| compound | case | method | remark | result |
|---|---|---|---|---|
| hydroxylated β-Ga2O3(010), with 5.8 terminal OH and 5.8 bridging OH per nm² | C atom (in C2H5S; bonded to 2 H, C and S) of the adsorbed product of the step OH* + EtSH → SEt* + H2O, coverage 0.73 per nm² | PBEsol ΔSCF on r2SCAN+rVV10 geometries | not checked against measurements; the product may have lower forms | core-level C 1s binding-energy shift (relative to C bonded to 2 H, C and S in gaseous EtSH) -1.43 eV |
| the reaction Al(CH3)ClF* → AlClF* + CH3* on Al-terminated Al3Ti(110) | - | r2SCAN+rVV10//rev-vdW-DF2 | this method puts whole depositions too far uphill | reaction energy (each species adsorbed separately) 0.50 eV |
| amorphous indium zinc oxide with an atomic In:Zn ratio of 1:1 | O atom (neighbours Zn at 2.06 Å (which has 4 O), In at 2.11 Å (5 O), In at 2.13 Å (5 O), In at 2.15 Å (6 O); 2.65 Å from the defect) at an O vacancy holding one H (charge +1; as H on metal; the missing O was bonded to 3 In and 1 Zn; nearest metals Zn at 2.0 Å, In at 2.2 Å, In at 2.2 Å, In at 2.7 Å and Zn at 3.3 Å) | LAK on r2SCAN geometries | such values missed their lab check; a learned potential made the glass; the sign means little, as η is near 1 | quadrupole coupling C_Q of ¹⁷O 2.47 MHz; field-gradient asymmetry η 0.99 |
| pair of neutral Ga and Hg atoms in vacuum | lowest electronic state found, relative to the separated-atom limit | scalar-relativistic Hartree-Fock | not checked against measurements | interaction energy (1.4 Å apart) 35.99 eV; interaction energy (1.5 Å apart) 23.85 eV; interaction energy (1.6 Å apart) 15.91 eV; interaction energy (1.8 Å apart) 7.202 eV; interaction energy (2 Å apart) 3.351 eV; interaction energy (2.2 Å apart) 1.604 eV |
| chlorinated α-Al2O3(0001), with 5.1 terminal Cl and 5.1 bridging OH per nm² | surface Al atom (bonded to 3 O and Cl; 2.1 Å below the surface's top heavy atom; one of 7 alike) | r2SCAN ΔSCF on r2SCAN+rVV10 geometries | its lab check passed, but had no case like this; its calibration, in a metal, may not carry over | core-level Al 2p3/2 binding energy (from the vacuum level, calibrated to one measured line) 81.21 eV |
| Mo in place of one Si atom in the top plane of the Ru/Si-terminated CsCl-type RuSi(110) surface | - | r2SCAN+rVV10 on rescaled rev-vdW-DF2 geometries | the same calculation in rev-vdW-DF2 missed its lab check on pure metals | substitution energy (Mo taken from solid Mo, Si returned to solid Si) 1.97 eV; segregation energy (from the like site 4.2 Å deep, negative if this site is favored) -0.33 eV |
| a-HfO2/a-SiO2 between TiN(001) electrodes with 1.7 extra O atoms per nm² | O atom (bonded to 3 Hf at 2.02 to 2.12 Å; 4.2 Å into the amorphous HfO2 from the electrode's outer plane) in a stack | LAK ΔSCF on r2SCAN geometries | atoms' shifts narrowly missed their lab check; one small model of the interface; the oxide's binding energies are probably too high | core-level O 1s binding energy (from the Fermi level, calibrated to one measured line) 531.60 eV |
| polar orthorhombic (Pca21) Hf0.5Zr0.5O2 with La on 6.25% of the cation sites, compensating vacancies on 1.56% of the O sites and uncompensated vacancies on 1.56% of the O sites | stress-free, one quasi-random Hf15Zr15La2O62 cell, single domain, axis 1 the long one and 3 along the polarization as counted from fluorite | PBEsol | not checked against measurements; the gap is narrow, which makes responses unsure | elastic constant C44 81 GPa; elastic constant C55 76 GPa; elastic constant C66 107 GPa |
| water-induced Al–O bond scission in aqueous AlF2(H2O)-OAl(OH)2(H2O) (a molecular model of Al2O3) | neat H₂O, hydrolytic route, 3 added explicit H₂O | ωB97M-V/C-PCM//B3LYP-D4 | this method missed its lab check; the change with temperature is unreliable; the metal has fewer neighbors than in many solids, so may react far more easily than its film; the metal may hold too few waters; ωB97M-V's barriers on metals are below measured ones; forms with a further bridge, which can be much lower, were left out | log10 of the Eyring rate per bond in s⁻¹ (80 °C, in pure water) 4.3; log10 of the Eyring rate per bond in s⁻¹ (160 °C, in pure water) 5.7 |
| N2O on clean Ir(111) | undissociated, 0.98 molecules/nm² | r2SCAN+rVV10 | at best metastable, as a reacted form is lower in r2SCAN+rVV10 | deformation energy of the surface 0.14 eV; deformation energy of the adsorbate 2.61 eV; interaction energy of the deformed adsorbate and surface -3.35 eV; nonlocal dispersion term of the adsorption energy -0.27 eV; zero-point energy change on adsorption -0.02 eV; highest harmonic wavenumber of the adsorbate 1589 cm-1 |
| dissociation of AlCl3(CO)⁺ into AlCl3⁺ and CO in the gas phase | - | ωB97M-V//ωB97X-D3(BJ) | not checked against measurements | dissociation energy at 0 K 1.01 eV |
| the reaction PF2O* → PF2* + O* on Rh(211) | - | rev-vdW-DF2 | this method missed its lab check | activation barrier from the adsorbed reactant 0.87 eV |
| the gas-phase dissociative electron attachment e⁻ + Sb(vinyl) → Sb + C2H3⁻ | - | ωB97M-V//ωB97X-D3(BJ) | not checked against measurements | thermochemical threshold energy at 0 K 1.81 eV |
| interstitial oxygen in low-density amorphous InGaZnO4 (4.75 g/cm³) | at a site where it rests at charge 0 as a peroxide ion, with O bonded to Zn at 2.01 Å, In at 2.25 Å, and O bonded to Ga at 1.90 Å, In at 2.27 Å, Fermi level at the conduction band minimum, against ½O2 | DD-PBE0 | a learned potential made the glass; not checked against measurements, and a related check on crystals missed; one site in one model | formation energy (charge 0) 0.67 eV; formation energy (charge -2) -2.50 eV |
| clean cobalt (0001) surface | reaction Mo(NMe2)4 → Mo(NMe2)3* + NMe2* (Mo(NMe2)4 = tetrakis(dimethylamido)molybdenum), slab cell with a surface area of 0.84 nm² | r2SCAN+rVV10 | crowded by its periodic images | Mo-N distance at the transition state (a bond that the reaction breaks) 3.28 Å; lower bound on the transition state's imaginary frequency 44 cm-1 |
| conversion of adsorbed TiCl4 and adsorbed SiH3 into adsorbed TiCl3 and adsorbed SiH3Cl on Si-terminated C54-TiSi2(111) | - | rev-vdW-DF2 | this method missed its lab check; further bonds break past the saddle | activation barrier from the separately adsorbed reactants 0.40 eV |